AuV$_8$ in I4/mmm / SCAN+rVV10 / density of electronic states g(E) within roughly 0.2 eV on either side of the Fermi level 0.952 states/eV per atom
Ni$_3$Ir$_4$V in I4/mmm / BLYP / density of electronic states g(E) within roughly 0.2 eV on either side of the Fermi level 1.144 states/eV per atom
Ti3Ru2Cu in P4/mmm, +0.8% uniaxial strain along [001] / r²SCAN / density of electronic states g(E) within roughly 0.2 eV on either side of the Fermi level 0.664 states/eV per atom / E(ε) − E(0) 0.364 meV per atom / uniaxial normal stress (compression negative) 1.376 GPa
NbTiGe$_2$Si$_2$ in C2, -0.8% [010] uniaxial strain / optB88-vdW / density of electronic states g(E) within roughly 0.2 eV on either side of the Fermi level 0.338 states/eV per atom / E(ε) − E(0) 0.631 meV per atom / uniaxial normal stress (compression negative) -1.746 GPa
AgCu2In5 in Cm, -2.4% biaxial strain in the (001) plane, other dimensions held / GGA-PBEsol (remark: doubtful: the k-mesh, or the interpolation on it, may be too coarse) / density of electronic states g(E) within roughly 0.2 eV on either side of the Fermi level 0.307 states/eV per atom
NpCuPO in P4/nmm, +2.4% uniaxial strain along [001] / HSE06 / density of electronic states g(E) within roughly 0.2 eV on either side of the Fermi level 0.142 states/eV per atom / DOS spin polarization near E$_F$ 85.01 % / largest on-site spin moment 2.672 μ_B
Pd$_3$Ca$_2$As in R$\bar{3}$m, using the Ca$_2$Ni$_3$As cell parameters / GGA-PBEsol / density of electronic states g(E) within roughly 0.2 eV on either side of the Fermi level 0.406 states/eV per atom
ScIr2In in Fm-3m / optB88-vdW / density of electronic states g(E) within roughly 0.2 eV on either side of the Fermi level 0.266 states/eV per atom / mean Fermi speed 3.787 10⁵ m/s
InB4N2As3 in R3m / BEEF-vdW / density of electronic states g(E) within roughly 0.2 eV on either side of the Fermi level 0.131 states/eV per atom
AuSbO$_2$ in P6$_3$/mmc / optB88-vdW / density of electronic states g(E) within roughly 0.2 eV on either side of the Fermi level 0.069 states/eV per atom
Fe$_2$Si in P$\bar{3}$m1, +1.6% axial strain along [0001] at fixed cross-section / HSE12 / density of electronic states g(E) within roughly 0.2 eV on either side of the Fermi level 0.290 states/eV per atom / DOS spin polarization near E$_F$ -30.89 % / largest on-site spin moment 3.063 μ_B
AgIr$_8$ in I4/mmm / r²SCAN / density of electronic states g(E) within roughly 0.2 eV on either side of the Fermi level 1.040 states/eV per atom
Bi$_2$CdSn$_2$ in I4/mmm / HSE06 / density of electronic states g(E) within roughly 0.2 eV on either side of the Fermi level 0.497 states/eV per atom
SnNiPd$_6$ in P4/mmm / GGA-PBEsol / density of electronic states g(E) within roughly 0.2 eV on either side of the Fermi level 1.286 states/eV per atom
Au$_3$Y$_2$Si in Pmm2 / HSE06 / density of electronic states g(E) within roughly 0.2 eV on either side of the Fermi level 0.318 states/eV per atom
Nb$_2$HfP in Cmcm, (001) in-plane biaxial strain of +3% / r²SCAN / density of electronic states g(E) within roughly 0.2 eV on either side of the Fermi level 0.396 states/eV per atom / E(ε) − E(0) 28.02 meV per atom / half-trace of the in-plane stress tensor (compression negative) 8.424 GPa